formula & case & functional & remark & result \\
\hline
gas-phase reaction Hf(CH3O)3Cp + cyclo[NHSiH2NHSiH2] → Hf(NHSiH2NHSiH2OCH3)(CH3O)2Cp & second reactant: a molecular model of a silazane ring of two Si; surface modeled: silicon nitride & PBE0-D3(BJ)//ωB97X-D3(BJ) & not checked against measurements; the new group bends back onto the metal, which a surface may not allow; a structure keeps a stray imaginary mode & reaction enthalpy at 298 K -99.2 kJ/mol \\
adsorbed MoBr$_{4}$ on Si-terminated Mo$_{5}$Si$_{3}$(110) & - & RPBE//rev-vdW-DF2 & the same calculation in rev-vdW-DF2 missed its lab check; some starts fell apart, so it may be short-lived & adsorption energy (negative if bound) -1.44 eV; formation energy (against Mo(s), HBr(g) and H2(g)) -2.48 eV \\
bare rutile-phase SnO$_{2}$(110) slab & ligand transfer O* + NbF5 → O-NbF4* + F*, which hands F to a top Sn atom (originally bonded to 5 O), simulation cell with a 1.29 nm² cross-section parallel to the surface & rev-vdW-DF2//r²SCAN+rVV10 & not checked against measurements; sensitive to the slab's thickness; the ligand ends on another atom & reaction energy (from the separated reactants to the product) -2.25 eV \\
InGaZnO$_{4}$ (R3m) containing 1.4×10²¹ cm⁻³ of Lu_Zn defects (11.1% of Zn sites) & layered Ga/Zn ordering, periodically repeated neutral impurities, r2SCAN lattice of the pure host crystal, spin-orbit coupling not included & LAK on r²SCAN geometries & not checked against measurements & Fermi level above the conduction band edge 1.290 eV \\